crystal  case  method  remark  E_seg relative to a substitutional site in bulk NiAl (negative if bound) [eV]
P_Ni at the Σ5 (210)[001] STGB of CsCl-type NiAl  substituting for Ni 0.5 Å from the boundary plane, one solute atom per 0.73 nm²  r2SCAN meta-GGA  not checked against measurements; the solute relaxes over 1 Å off that site  -1.16